[PBE0@PBE] rhombohedral perovskite potassium niobium oxide: calculated bandgap energy = 4.68 eV
[HSE06@PBE] scheelite-type NaO4I (I41/a), -3% biaxial strain in the (001) plane: calculated bandgap energy = 3.92 eV
[PBEsol] zinc-blende gallium(III) nitride: calculated bandgap energy = 1.73 eV; vs observed: band gap 3.27 eV (zincblende, direct)
[mBJ] sodium chromite (NaCrO2) (C2/m), +3% biaxial strain in the (001) plane: calculated bandgap energy = 3.60 eV